Simulation summary

tetragonal calcium scandium silicide (Ca₂ScSi₂) (space group P4/mbm) | r2SCAN | enthalpy of formation -0.5 eV atom⁻¹
tetragonal thallium gold selenide (TlAuSe₂) (space group P4/mbm) | r2SCAN | enthalpy of formation -0.3 eV atom⁻¹
monoclinic cesium gold selenide (CsAuSe₃) (space group C2/c) | PBE | enthalpy of formation -0.5 eV atom⁻¹
orthorhombic lithium tetrahydroborate (LiBH₄) (space group Cmc2₁) | r2SCAN | enthalpy of formation -0.4 eV atom⁻¹ [measured: LiBH4 (Pnma): formation enthalpy = -44.6 kcal/mol, or -0.322 eV/atom (single crystal, 298 K)]
trigonal Ba-Sn compound BaSn₂ (space group P-3m1) | r2SCAN | enthalpy of formation -0.7 eV atom⁻¹
hexagonal silicon diphosphate (SiP₂O₇) (space group P6₃/mmc) | PBE | enthalpy of formation -2.2 eV atom⁻¹
orthorhombic terbium gallium fluoride (TbGaF₆) (space group Imma) | PBE | enthalpy of formation -3.3 eV atom⁻¹
orthorhombic potassium cuprate(III) (KCuO₂) (space group Cmcm) | r2SCANh | enthalpy of formation -1.1 eV atom⁻¹
monoclinic lithium bismuth oxide (LiBiO₂) (space group Cc) | r2SCAN+rVV10 | enthalpy of formation -1.5 eV atom⁻¹
tetragonal potassium mercury manganese chloride (K₂HgMnCl₆) (space group I4/m) | r2SCAN+U | enthalpy of formation -1.6 eV atom⁻¹
Pb2O(TeO3) (space group C2/m) | PBE | enthalpy of formation -1.1 eV atom⁻¹
tetragonal cesium lead chloride (Cs₂PbCl₄) (space group I4/mmm) | HSE06 | enthalpy of formation -1.8 eV atom⁻¹
tetragonal Fe-Zn-Ga compound Fe₆ZnGa (space group P4/mmm) | r2SCAN | enthalpy of formation -0.1 eV atom⁻¹
orthorhombic lithium metaborate (LiBO₂) (space group Pna2₁) | r2SCAN+rVV10 | enthalpy of formation -2.6 eV atom⁻¹ [measured: LiBO2 (P21/c): formation enthalpy = -1032.2 kJ/mol, or -2.6745 eV/atom (298.15 K)]
CrSCl (space group P2/c) | r2SCAN+rVV10 | enthalpy of formation -1.2 eV atom⁻¹
rhombohedral thallium mercury fluoride (Tl₂HgF₆) (space group R-3m) | r2SCAN | enthalpy of formation -1.8 eV atom⁻¹